* Al$_2$AsSb (space group No. 156): r2SCAN+rVV10 formation energy -0.36 eV per atom